{"formula": "ZnSiN2", "sg": "R3m", "case": "-0.5% biaxial strain in the (10-10) plane", "xc": "ωB97X", "theoretical smallest direct gap [eV]": 7.310}
{"formula": "AlRh2La2Si", "sg": "P4mm", "xc": "TM", "density of states within about 0.2 eV of the Fermi level [states/eV per atom]": 0.451}
{"formula": "Zn2BeSe3", "sg": "Imm2", "xc": "DFT-PBEsol", "volume [Å³ per atom]": 20}
{"formula": "GaPd2Si", "sg": "P4/mmm", "xc": "DFT-PBEsol", "elastic constant C13 [GPa]": 145.8, "elastic constant C33 [GPa]": 181.2, "elastic constant C44 [GPa]": 41.76, "Drude plasma energy (mean over directions) [eV]": 6.626, "Drude plasma energy (in the basal plane) [eV]": 6.870, "Drude plasma energy (along c) [eV]": 6.109}